Crystal	Space group	Case	Functional	Remark	Result	experimental value
Mn3Pt	Pm-3m	(311) surface, 6.5 Å film	BEEF-vdW	doubtful	density of states within about 0.2 eV of the Fermi energy 1.089 states/eV per atom; spin polarization around the Fermi energy -6.09 %; largest on-site spin moment 3.759 μ_B	-
Au3Ag2Zn2 (001)	C2/m, #12	film 18.9 angstroms in thickness	MACE-MPA-0 (machine-learned potential)	-	surface energy per unit area 0.89 J/m²	-
TaNb3C2N2 (11-20)	P-6m2, #187	film 4.5 angstroms in thickness	r2SCAN	-	density of states within about 0.2 eV of the Fermi energy 0.666 states/eV per atom	-
ScNi8P2 (001)	C2/m, #12	film 13.4 angstroms in thickness	r2SCAN+rVV10	-	density of states within about 0.2 eV of the Fermi energy 0.652 states/eV per atom	-
PdF3 (10-10)	P321, #150	film 6.3 angstroms in thickness	PBEsol	-	EA 7.91 eV	-
Mo4Cr3	I4/mmm	(100) surface, 6.0 Å film	PBEsol	-	computed electronic band gap 0.00 eV	-
NiCuZnAl	F-43m, #216	-	PBEsol	-	computed electronic band gap 0.00 eV	-
Zr6PdTe2	P31m, #157	neutral v_{Zr} center (12-fold site), 27 atoms per supercell, pure elements as reference	MACE-MPA-0 (machine-learned potential)	-	formation energy 1.46 eV	-
Hf3Ta2C5	C2/m	neutral C vacancy (site 2 of 3), 30-atom cell, from the pure elements	r2SCAN+D3(BJ)-ATM	-	formation energy 1.15 eV	-
TaMo2Se6	Cm, #8	-	r2SCAN+D3(BJ)	-	cell length a 17.48 Å; b-axis length 3.363 Å; cell parameter along the c axis 6.668 Å; ρ 7.507 g/cc; avg. NN distance rNN 2.535 Å; ∠(a, c) of the conventional cell 107.1 °	-
Y3Co2	P-3m1, #164	-	HSE06	-	computed electronic band gap 0.00 eV	-
Ni6Au2Sn9Pb3	Pm, #6	-	r2SCAN	-	computed electronic band gap 0.00 eV	-
In4PAsSb2	I-42m, #121	Mg_{In} center, 1 out of 16	SG4	-	computed electronic gap between occupied and empty levels 0.000 eV	-
ordered Si0.5Ge0.5	P4_122, #91	neutral Si_{Ge} center, cell size N_atoms = 64	HSE06	-	computed largest Eg near the Fermi energy 1.003 eV; computed electronic gap between occupied and empty levels 1.003 eV	Si0.5Ge0.5 (alloy, amorphous): optical gap = 1.43 eV (film, hydrogenated a-Si,Ge:H, about 50 at.% Ge, magnetron sputtered, Tauc plot)
InAu3Sn (100)	Pmmn, #59	film 11.1 angstroms in thickness	PBEsol	doubtful	density of states within about 0.2 eV of the Fermi energy 0.420 states/eV per atom	-
Pd4Ni5	I4/mmm, #139	-	PBEsol	-	incompressibility 213 GPa	-